Simulation summary

the monoclinic intermetallic Ca6Mg3Al(10-2) surface (space group P2_1/m) was studied in DFT-r2SCAN, where its work function Φ equals 3.25 eV.